First-principles data

Within PBE, PdNiGeSi (010) in Pmn21 (film thickness 17.1 Å) is found to have a surface energy of 1.26 J/m².

Within PBEsol, Ag2CuIn (100) in I-4m2 (film thickness 6.1 Å) is found to have a surface energy of 1.08 J/m².